Bi2 Li1 Na1 Se4 (P2/m, No. 10) by PET-MAD-S 1.6 (machine-learned potential) -> bulk modulus B<sub>0</sub> 36 GPa
Y2Pb (P4/nmm), on the lattice of Y2Sb by PBEsol -> bulk modulus B<sub>0</sub> 72 GPa
Cu2 S4 Ti1 Zn1 (I-4, No. 82) by PBEsol -> bulk modulus B<sub>0</sub> 88 GPa
Cd1 Mg2 Te4 Zn1 (Pm, No. 6) by SevenNet-l3i5 (machine-learned potential) -> bulk modulus B<sub>0</sub> 35 GPa